Calculated properties

r²SCAN run on Li2BF5 [I41/amd], neutral F vacancy (4-fold site), 32-atom cell finished: mean outward shift of the defect site's first shell of neighbours = 0.093 Å, largest shift of a host atom = 0.094 Å
r2SCAN+rVV10 run on Nb2WMoSe8 [P1], neutral Nb vacancy (site 1 of 2), 24-atom cell finished: mean outward shift of the defect site's first shell of neighbours = 0.059 Å, largest shift of a host atom = 0.543 Å
r²SCAN run on ordered Hf0.5Zr0.5WC2 [#12], neutral vacancy on the C sublattice (V_C) (next to 1 Hf, 3 W and 2 Zr), simulation box of 32 atoms finished: mean outward shift of the defect site's first shell of neighbours = 0.103 Å, largest shift of a host atom = 0.144 Å
HSE run on K2Sn2S5 [C2/c], neutral S vacancy (site 2 of 3), 36-atom cell finished: mean outward shift of the defect site's first shell of neighbours = 0.106 Å, largest shift of a host atom = 0.591 Å
r²SCAN run on Ga10AgLa2 [#12], neutral vacancy on the Ga sublattice (V_Ga) (site 1 of 4), simulation box of 26 atoms finished: mean outward shift of the defect site's first shell of neighbours = -0.112 Å, largest shift of a host atom = 0.112 Å
r²SCAN run on V4Mo5 [C2/m], neutral Mo vacancy (site 2 of 3), 36-atom cell finished: mean outward shift of the defect site's first shell of neighbours = -0.053 Å, largest shift of a host atom = 0.080 Å
r²SCAN run on In6Ag3Sr2 [#157], neutral vacancy on the In sublattice (V_In) (10-fold site), simulation box of 33 atoms finished: mean outward shift of the defect site's first shell of neighbours = -0.101 Å, largest shift of a host atom = 0.350 Å
r²SCAN run on CuSbSe [#62], neutral Sb-on-Se antisite (Sb_Se), simulation box of 24 atoms finished: mean outward shift of the defect site's first shell of neighbours = 0.105 Å, largest shift of a host atom = 0.161 Å
r2SCAN+D3(BJ) run on VWNb2S8 [#25], neutral vacancy on the Nb sublattice (v_Nb) (site 2 of 2), simulation box of 24 atoms (remark: doubtful: the cell, or its vacuum, may be too small for this result) finished: mean outward shift of the defect site's first shell of neighbours = 0.098 Å, largest shift of a host atom = 0.670 Å
r²SCAN run on Ni8HfMg3 [#8], neutral Ni-on-Mg antisite (Ni_Mg) (next to 3 Hf, 1 Mg and 12 Ni), simulation box of 36 atoms finished: mean outward shift of the defect site's first shell of neighbours = -0.039 Å, largest shift of a host atom = 0.181 Å
r²SCAN run on MgCd7Se3Te5 [Cm], neutral Se vacancy (site 1 of 2), 32-atom cell finished: mean outward shift of the defect site's first shell of neighbours = -0.068 Å, largest shift of a host atom = 1.355 Å
r²SCAN run on Cu4Y3Si2 [#12], neutral vacancy on the Cu sublattice (V_Cu) (next to 1 Cu and 2 Si), simulation box of 27 atoms finished: mean outward shift of the defect site's first shell of neighbours = 0.066 Å, largest shift of a host atom = 0.131 Å
r²SCAN run on ZrHfCTe [#186], neutral Hf-on-Zr antisite (Hf_Zr), simulation box of 32 atoms finished: mean outward shift of the defect site's first shell of neighbours = -0.031 Å, largest shift of a host atom = 0.031 Å
r²SCAN run on In5CuS4Se4 [#111], neutral vacancy on the In sublattice (V_In) (next to 2 S and 2 Se), simulation box of 28 atoms finished: mean outward shift of the defect site's first shell of neighbours = -0.210 Å, largest shift of a host atom = 0.302 Å
r²SCAN run on AlIn5As6 [#156], neutral vacancy on the In sublattice (V_In) (site 4 of 5), simulation box of 36 atoms finished: mean outward shift of the defect site's first shell of neighbours = -0.318 Å, largest shift of a host atom = 0.360 Å
HSE run on Al3Sc2Y3O12 garnet, neutral Sc-on-Y antisite (Sc_Y), simulation box of 80 atoms finished: mean outward shift of the defect site's first shell of neighbours = -0.064 Å, largest shift of a host atom = 0.105 Å
r²SCAN run on Pd5Si [#63], neutral vacancy on the Pd sublattice (V_Pd) (next to 10 Pd and 3 Si), simulation box of 36 atoms finished: mean outward shift of the defect site's first shell of neighbours = -0.044 Å, largest shift of a host atom = 0.116 Å
r²SCAN run on V3ZrC4 [#166], neutral vacancy on the C sublattice (v_C) (next to 3 V and 3 Zr), simulation box of 32 atoms finished: mean outward shift of the defect site's first shell of neighbours = 0.076 Å, largest shift of a host atom = 0.130 Å
r²SCAN run on Rh3Mg2Ge2 [#166], neutral Ge-on-Rh antisite (Ge_Rh) (14-fold site), simulation box of 28 atoms finished: mean outward shift of the defect site's first shell of neighbours = 0.035 Å, largest shift of a host atom = 0.157 Å
r²SCAN run on Zn4RhSc [#216], neutral Sc-on-Rh antisite (Sc_Rh), simulation box of 24 atoms finished: mean outward shift of the defect site's first shell of neighbours = 0.031 Å, largest shift of a host atom = 0.068 Å
GGA-PBEsol run on ordered GeS0.4Se0.2Te0.4 [#1], neutral Ge-on-Se antisite (Ge_Se), simulation box of 50 atoms (remark: doubtful: the result may have an error that comes from the set-up or the analysis) finished: mean outward shift of the defect site's first shell of neighbours = -0.033 Å
r²SCAN run on W2Ta3N5 [#187], neutral vacancy on the N sublattice (V_N) (site 2 of 3), simulation box of 40 atoms finished: mean outward shift of the defect site's first shell of neighbours = -0.020 Å, largest shift of a host atom = 0.043 Å
r²SCAN run on ordered ZrPdAgIn0.5Al0.5 [#115], neutral vacancy on the Al sublattice (V_Al), simulation box of 32 atoms finished: mean outward shift of the defect site's first shell of neighbours = -0.042 Å, largest shift of a host atom = 0.158 Å
r2SCAN+rVV10 run on V3WSeTe7 [#160], neutral vacancy on the vanadium sublattice (v_V) (site 2 of 3), simulation box of 36 atoms finished: mean outward shift of the defect site's first shell of neighbours = 0.604 Å, largest shift of a host atom = 1.603 Å